initially bare TiN(100), then modified (N replaced by O: 8.4 per nm²), recoil ejection of O from the surface, one trajectory with 9.712 eV imparted along the outward normal to O lying 0.18 Å below the uppermost atom and held to the surface by 5 O-Ti bonds, 0.71 nm² surface cell at 0 K by r²SCAN molecular dynamics => maximum restoring force F_max on O 3.99 eV/Å, O height change z − z0 at the peak restoring force 1.79 Å, off-normal flight angle at the point of O escape 0 degrees, in-plane kinetic energy of O on leaving the surface 0.00 eV, substrate kinetic energy as the oxygen atom escapes from the surface 0.27 eV, maximum atomic displacement in the slab as the O atom clears the surface 0.24 Å
bare MgO(100), recoil ejection of O from the surface, kick along the outward normal to the O atom, which has 5 O-Mg bonds to the surface and is outermost, 1.41 nm² cell at 0 K, one trajectory after a recoil of 11.16 eV by r²SCAN molecular dynamics => maximum restoring force F_max on O 4.50 eV/Å, O height change z − z0 at the peak restoring force 1.61 Å, off-normal flight angle at the point of O escape 0 degrees, in-plane kinetic energy of O on leaving the surface 0.00 eV, substrate kinetic energy as the oxygen atom escapes from the surface 0.53 eV, maximum atomic displacement in the slab as the O atom clears the surface 0.36 Å
bare NiO(100), recoil ejection of O from the surface, kick along the outward normal to the O atom, which has 5 O-Ni bonds to the surface and is outermost, 1.38 nm² cell at 0 K, one trajectory after a recoil of 7.579 eV by r²SCAN molecular dynamics => maximum restoring force F_max on O 3.77 eV/Å, O height change z − z0 at the peak restoring force 1.43 Å, off-normal flight angle at the point of O escape 5 degrees, in-plane kinetic energy of O on leaving the surface 0.00 eV, substrate kinetic energy as the oxygen atom escapes from the surface 0.19 eV, maximum atomic displacement in the slab as the O atom clears the surface 0.17 Å
bare α-quartz SiO2(0001), closed by siloxane bridges, recoil ejection of O from the surface, one trajectory with 10.5 eV imparted along the outward normal to the topmost atom, O, held to the surface by 2 O-Si bonds, 1.44 nm² surface cell at 0 K by r²SCAN molecular dynamics => maximum restoring force F_max on O 7.82 eV/Å, O height change z − z0 at the peak restoring force 0.89 Å, off-normal flight angle at the point of O escape 41 degrees, in-plane kinetic energy of O on leaving the surface 0.18 eV, substrate kinetic energy as the oxygen atom escapes from the surface 1.10 eV, maximum atomic displacement in the slab as the O atom clears the surface 0.71 Å
uncovered (-111) face of ZrO2 in the monoclinic phase, recoil ejection of O from the surface, one trajectory with 10.53 eV imparted along the outward normal to O lying 0.45 Å below the uppermost atom and held to the surface by 3 O-Zr bonds, 1.33 nm² surface cell at 0 K by r²SCAN molecular dynamics => maximum restoring force F_max on O 5.44 eV/Å, O height change z − z0 at the peak restoring force 1.07 Å, off-normal flight angle at the point of O escape 16 degrees, in-plane kinetic energy of O on leaving the surface 0.07 eV, substrate kinetic energy as the oxygen atom escapes from the surface 0.35 eV, maximum atomic displacement in the slab as the O atom clears the surface 0.28 Å